First-principles data

According to HSE06 with spin-orbit coupling, La4AsP3 [Pm-3m] has a narrowing of HSE06's band gap by spin-orbit coupling of 0.08 eV.
At the r2SCAN level, the (1 1 -1) surface of Ir<sub>4</sub>NaO<sub>24</sub>Sr<sub>7</sub>Ta<sub>4</sub> [P1] shows a surface energy of 1.48 J/m2.
According to the study of a defect (r2SCAN, against HSE06's band edges), interstitial H in AlSb [P42/mnm] has a defect's formation energy in mid-gap, under the growth that favours it of 1.67 eV.
At the HSE06 level, K<sub>7</sub>NaO<sub>12</sub>Sn<sub>8</sub> [R32] shows an energy of formation of -1.41 eV/atom.
At the r2SCAN+U level, MoO<sub>6</sub>Ta<sub>2</sub> [P-31m] shows an energy of a vacancy of O in a face of 5.33 eV.
According to r2SCAN, B<sub>4</sub>Co<sub>6</sub>HfSc [Pmmm] (remark: the magnetic order is undecided) has a largest atomic moment of 0.48 μB, a magnetisation of 0.02 T, a size of the spin polarisation at Fermi level of 4 % and a lead of parallel spins over the best other order of 2 meV per magnetic atom.
According to HSE06, Ba3Sn2O7 [I4/mmm] has an energy of formation of -2.34 eV/atom.
At the HSE06 level, O<sub>5</sub>STe [P2<sub>1</sub>2<sub>1</sub>2<sub>1</sub>] shows a calculated least direct gap of 4.98 eV and a calculated band gap with spin-orbit coupling of 4.50 eV.
According to HSE06, Mg3In2Si3O12 [Ia-3d] has a calculated least direct gap of 5.33 eV.
According to r2SCAN, BeN<sub>2</sub>Si [P2<sub>1</sub>2<sub>1</sub>2<sub>1</sub>] has a net moment of 0.00 μB/atom.
According to r2SCAN, SrTiN2 [P4/nmm] has an energy of formation of -1.61 eV/atom.
According to r2SCAN+rVV10, Br<sub>3</sub>Ti [Fddd] has a largest atomic moment of 0.83 μB and a magnetisation of 0.00 T.